First-principles data

formula	case	method	remark	G(Int7, adduct) − G(separated reactants) at 25 °C [kJ mol⁻¹]	Gibbs energy of the eighth transition state relative to the separated reactants (H transfer, 25 °C) [kJ/mol]	Gibbs energy of the eighth intermediate relative to the separated reactants (adduct, 25 °C) [kJ/mol]	Gibbs energy of the ninth transition state relative to the separated reactants (Si-N breaks, 25 °C) [kJ/mol]	ΔG of the product complex vs. separated reactants (25 °C) [kJ mol⁻¹]
H3PO4-facilitated rupture of the Si–N linkage SiF2-NH by H2O in a cyclic SiF2NH(SiH2NH)3 cluster model of silicon nitride under aqueous conditions	3 further explicit waters, etchant at 1 mol/L, associative path	r²SCAN-D4/SMD//B3LYP-D4	this method missed its lab check	2.7	1.2	-6.9	13.3	-43.3